Computed values

| Crystal | Space group | Functional | Shear elastic modulus [GPa] | E [GPa] |
|---|---|---|---|---|
| trigonal Li3YSb2 | P-3m1, trigonal | r2SCAN+rVV10 | 37 | 89 |
| trigonal Li8Ti3TaN8 | P-3m1, trigonal | r2SCAN meta-GGA | 127 | 292 |
| tetragonal Pb5MnTi4O15 | P4, tetragonal | r2SCAN meta-GGA | 45 | 112 |
| tetragonal WAl | P4/nmm, tetragonal | GGA-PBEsol | 118 | 294 |
| monoclinic Ba2La2Nd2Mg3HfTa2O18 | P2_1/c, monoclinic | r2SCAN meta-GGA | 78 | 198 |
| Al2SnTe4 | I4 | r2SCAN meta-GGA | 15 | 37 |
| tetragonal Li2SrPbV2O8 | P-4, tetragonal | r2SCAN meta-GGA | 15 | 41 |
| tetragonal ReAlSi | I4mm, tetragonal | r2SCAN meta-GGA | 183 | 432 |
| Sc2AsSe | R-3m | r2SCAN meta-GGA | 59 | 144 |
| tetragonal CoTiN2 | I-42d, tetragonal | r2SCAN meta-GGA | 53 | 143 |
| rhombohedral Mg2Al3CrS8 | R-3m, rhombohedral | r2SCAN meta-GGA | 40 | 104 |
| orthorhombic GdBiFe2O6 | Pmc2_1, orthorhombic | r2SCAN meta-GGA | 77 | 202 |